Calculated properties

Q: What does r2SCAN give for VPtGa (space group Cmmm)?
A: The saturation magnetization is 0.021 T and the DOS spin polarization at EF is -48 %.

Q: What does r2SCAN give for Co₆GaB₂ (space group Immm)?
A: The saturation magnetization is 0.99 T and the DOS spin polarization at EF is -46 %.

Q: What does r2SCAN+rVV10 give for KLiNbBr₆ (space group C2/c)?
A: The saturation magnetization is 0.041 T.

Task: estimate the r2SCAN+rVV10 result for CsAuUS₃ (space group Cmcm).
Answer: saturation magnetization 0.14 T

Q: What does r2SCAN+U+rVV10 give for Rb3Cu2MnBr8 (space group P-3m1)?
A: The saturation magnetization is 0.11 T and the DOS spin polarization at EF is 100 %.

Task: estimate the r2SCAN+U result for Li₂WF₆ (space group P4₂/mnm).
Answer: saturation magnetization 0.23 T

Task: estimate the r2SCAN result for Ce2BiCuS5 (space group Pnma).
Answer: saturation magnetization 0.12 T

Task: estimate the r2SCAN result for Ca₂MgRuO₆ (space group C2/m).
Answer: saturation magnetization 0.20 T and DOS spin polarization at EF 100 %

Task: estimate the r2SCAN result for Co₄Ir₃ (space group P1̄).
Answer: saturation magnetization 1.39 T and DOS spin polarization at EF -40 %

Task: estimate the r2SCAN result for MnAl (space group Pnma).
Answer: saturation magnetization 1.29 T and DOS spin polarization at EF -28 %
As measured, MnAl (L1_0, P4/mmm) has a saturation magnetisation of 0.704 T (298 K).

Task: estimate the r2SCAN result for Ni₆Rh₂Zn (space group C2/m).
Answer: saturation magnetization 0.65 T and DOS spin polarization at EF -59 %

Task: estimate the r2SCAN+rVV10 result for K₄LaNp₃S₈ (space group R3̄m).
Answer: saturation magnetization 0.32 T